Ga dangling bond back-bonded to three N atoms near the interface of SiO₂ on the polar faces of GaN, 0.7 Å into the GaN from interface 1, the Ga face, (0001), of GaN against SiO2, total charge 0, reaction: Ga• + H2S → Ga-SH + H by HISS (remark: one path at one site in one model; the dangling bond's spin starts on another atom; a route with other bond changes is lower; the released atom ends up bonded, not free; not checked against measurements) => forward activation energy 1.76 eV, energy of the transition state relative to the final state 1.11 eV
a Ga dangling bond (backed by three As) near the interface of Al2O3 on In0.5Ga0.5As(110), 1.2 Å into the In0.5Ga0.5As from interface 1, the upper (110) face of In0.5Ga0.5As against Al2O3, total charge 0, reaction: Ga• + H2 → Ga-H + H by LC-ωPBE (remark: one path at one site in one model; the released atom ends up bonded, not free; not checked against measurements) => forward activation energy 1.17 eV
a Ge dangling bond (backed by two Si and one Ge) near the interface of SiO2 on relaxed Si0.5Ge0.5(001), 0.5 Å into the Si0.5Ge0.5 from interface 2, total charge 0, reaction: Ge-H + HF → Ge-F + H2 by RPBE (remark: one path at one site in one model; not checked against measurements) => forward activation energy 1.24 eV
ordinary carbon-carbon bond near the boundary between SiO₂ and the polar faces of the 4H polytype of SiC (model 4), 1.1 Å into the 4H-SiC from interface 1, the Si face, (0001), of 4H-SiC against SiO2, total charge 0, reaction: C-C + H2S → C-SH + H-C by r²SCAN+rVV10 (remark: one path at one site in one model; an end point may not be fully relaxed; more than one step, with one saddle converged; not checked against measurements) => forward activation energy 3.02 eV
Si DB backed by three C atoms near the 4H-SiC(0001)/Al₂O₃ interface, 0.8 Å into the 4H-SiC from interface 1, the Si face, (0001), of 4H-SiC against Al2O3, total charge 0, reaction: Si• + NH3 → Si-NH2 + H by HSE06 (remark: one path at one site in one model; an end point may not be fully relaxed; more than one step, with one saddle converged; the path dips below its start; not checked against measurements) => forward activation energy 0.73 eV
missing oxygen atom near the interface of o-HfO₂(100) on a-SiO₂, 0.7 Å into the orthorhombic HfO2 from interface 1, total charge +2, reaction: H in the O vacancy + H on a nearby anion → the vacancy + H2 by r2SCAN (remark: one path at one site in one model; not checked against measurements) => forward activation energy 1.03 eV, energy of the transition state relative to the final state 0.25 eV, energy of the final state relative to the initial state 0.78 eV
missing O atom near the interface of a SiO₂ film on Si(001), 0.0 Å into the Si from interface 1, total charge 0, reaction: among the atoms of Si-Si + HCl, a step that breaks Si-Si and Cl-H and forms Si-H, Si-H and Si-Cl by RPBE (remark: one path at one site in one model; a more direct path may be much lower; not checked against measurements) => forward activation energy 1.16 eV, energy of the transition state relative to the final state 0.60 eV
trivalent Ge center back-bonded to two Ge atoms and one O atom near the Ge(001)/GeO₂ interface, 0.9 Å into the Ge from interface 1, total charge 0, reaction: Ge-H + NH3 → Ge-NH2 + H2 by r²SCAN+rVV10 (remark: one path at one site in one model; the bonds that change differ from those named; an end point may not be fully relaxed; may include a change elsewhere in the stack; more than one step, with one saddle converged; the path dips below its start; not checked against measurements) => forward activation energy 1.38 eV
Si dangling bond back-bonded to three N atoms near the interface of Si₃N₄ on the polar faces of Al₀.₂₅Ga₀.₇₅N, 1.0 Å into the amorphous Si3N4 from interface 2, the N face, (000-1), of Al0.25Ga0.75N against Si3N4, total charge 0, reaction: Si-H + H′2 → Si-H′ + HH′ by r2SCAN (remark: one path at one site in one model; not checked against measurements) => forward activation energy 1.74 eV, energy of the transition state relative to the final state 2.44 eV, energy of the final state relative to the initial state -0.70 eV
native O atom near the interface of amorphous SiO₂ on beta-Ga₂O₃(2̄01), 1.0 Å into the β-Ga2O3 from interface 1, total charge +1, reaction: O-H → H on another O, sought towards the channel's middle by r2SCAN (remark: one path at one site in one model; not checked against measurements) => forward activation energy 1.85 eV, energy of the transition state relative to the final state 1.88 eV, energy of the final state relative to the initial state -0.03 eV
single O vacancy near where noncrystalline Al₂O₃ meets the (112̄0) face of ZnO, 5.5 Å into the ZnO from interface 1, total charge +2, reaction: H in the O vacancy + H on a nearby anion → the vacancy + H2 by r2SCAN (remark: one path at one site in one model; the reactants have a lower arrangement; not checked against measurements) => forward activation energy 1.07 eV, energy of the final state relative to the initial state 0.66 eV
dangling bond on a twofold-coordinated N atom (two Si neighbors) close to the SiO₂/Si₃N₄ interface, 6.6 Å into the amorphous Si3N4 from interface 2, total charge 0, reaction: N-H → bare N + H on a nearby anion by HSE06 (remark: one path at one site in one model; not checked against measurements) => forward activation energy 1.65 eV, energy of the transition state relative to the final state 0.18 eV, energy of the final state relative to the initial state 1.47 eV
near-interface Si dangling bond backed by three O at the nitrided SiO₂/Si₀.₇₅Ge₀.₂₅(110) interface, Si₀.₇₅Ge₀.₂₅(110) strained to Si, 6.1 Å into the amorphous SiO2 from interface 1, total charge 0, reaction: Si• + HF → Si-F + H by RPBE (remark: one path at one site in one model; the released atom ends up bonded, not free; the reactants have a lower arrangement; not checked against measurements) => forward activation energy 0.91 eV, energy of the final state relative to the initial state -1.48 eV
single O vacancy near where noncrystalline Al₂O₃ meets the (001) face of SnO, 2.7 Å into the amorphous Al2O3 from interface 1, total charge +1, reaction: H in the O vacancy → the vacancy + H on a nearby anion by r²SCAN+rVV10 (remark: one path at one site in one model; not checked against measurements) => forward activation energy 2.27 eV
unsaturated bond on a Ge atom bonded to three other Ge atoms, close to the interface of SiO₂ on Ge(001), 1.1 Å into the Ge from interface 2, total charge +1, reaction: Ge-H + H in a bond of the channel → bare Ge + H2 by HISS (remark: one path at one site in one model; not checked against measurements) => forward activation energy 1.05 eV
a Si dangling bond (backed by one Ge, one O and one Si) near the interface of HfO2/SiO2 on Si0.75Ge0.25(001) strained to Si, 0.6 Å into the Si0.75Ge0.25 from interface 1, the upper (001) face of Si0.75Ge0.25 against SiO2, total charge -1, reaction: Si-H + H in a bond of the channel → bare Si + H2 by HISS (remark: one path at one site in one model; the bonds that change differ from those named; only one step of a longer route, starting from an intermediate; the same calculation in HSE06 missed its lab check) => forward activation energy 1.47 eV, energy of the transition state relative to the final state 0.94 eV, energy of the final state relative to the initial state 0.53 eV
pristine Al-O bond near the interface of amorphous Al₂O₃ on one-layer MoS₂, 2.1 Å into the amorphous Al2O3 from interface 1, total charge 0, reaction: among the atoms of Al-O + HF, a step that breaks Al-O, Al-O, Al-O and O-H and forms Al-O, Al-O and O-H by HISS (remark: one path at one site in one model; a more direct path may be much lower; may include a change elsewhere in the stack; not checked against measurements) => forward activation energy 0.51 eV, energy of the transition state relative to the final state 0.87 eV
an N vacancy near the interface of Al2O3 on Al0.25Ga0.75N(0001), 4.0 Å into the Al0.25Ga0.75N from interface 1, the Ga face, (0001), of Al0.25Ga0.75N against Al2O3, total charge +1, reaction: the N vacancy + H2 → 2 H on its cations by r2SCAN (remark: one path at one site in one model; the H2 is bound to the site; the start was held apart, and is no minimum; a doubtful saddle; no saddle lies above both ends; not checked against measurements) => forward activation energy 0.00 eV
a Ge dangling bond (backed by two Si and one Ge) near the interface of SiO2 on relaxed Si0.25Ge0.75(001), 0.9 Å into the Si0.25Ge0.75 from interface 1, total charge 0, reaction: Ge• + H2O → Ge-OH + H by HISS (remark: one path at one site in one model; the released atom ends up bonded, not free; not checked against measurements) => forward activation energy 1.28 eV
threefold-coordinated O with a dangling bond (bonded to three Hf) near the a-HfO₂/monolayer-MoS₂ interface, 1.4 Å into the amorphous HfO2 from interface 2, total charge 0, reaction: O-H → bare O + H on a nearby anion by r²SCAN+rVV10 (remark: one path at one site in one model; not checked against measurements) => forward activation energy 0.36 eV, energy of the transition state relative to the final state 0.39 eV, energy of the final state relative to the initial state -0.03 eV
trivalent Si center back-bonded to two Si atoms and one O atom near the Si(001)/HfO₂ interface, 0.6 Å into the Si from interface 2, the lower (001) face of Si against HfO2, total charge 0, reaction: Si-H + HF → Si-F + H2 by r²SCAN+rVV10 (remark: one path at one site in one model; not checked against measurements) => forward activation energy 1.13 eV, energy of the transition state relative to the final state 2.39 eV, energy of the final state relative to the initial state -1.26 eV
V_O near the a-Al₂O₃/a-InGa₃Zn₂O₈ interface, 2.3 Å into the amorphous InGa3Zn2O8 from interface 2, total charge 0, reaction: the O vacancy + H2 → 2 H on its cations by HISS (remark: one path at one site in one model; only one step of a longer route, starting from an intermediate; not checked against measurements) => forward activation energy 0.54 eV, energy of the transition state relative to the final state 1.63 eV, energy of the final state relative to the initial state -1.10 eV
an O vacancy near the interface of amorphous Hf0.5Zr0.5O2 on amorphous SiO2, 5.6 Å into the amorphous Hf0.5Zr0.5O2 from interface 1, total charge +1, reaction: H in the O vacancy → the vacancy + H on a nearby anion by r2SCAN (remark: one path at one site in one model; an end point may not be fully relaxed; may include a change elsewhere in the stack; a lower spin state wasn't relaxed; not checked against measurements) => forward activation energy 2.52 eV, energy of the transition state relative to the final state 0.41 eV, energy of the final state relative to the initial state 2.10 eV
regular O atom near the interface of amorphous SiO2 on rutile SnO2(101), 1.9 Å into the amorphous SiO2 from interface 1, total charge +1, reaction: O-H → H on another O, sought towards the channel's middle by r2SCAN (remark: one path at one site in one model; a route with other bond changes is lower; not checked against measurements) => forward activation energy 1.08 eV, energy of the transition state relative to the final state 0.32 eV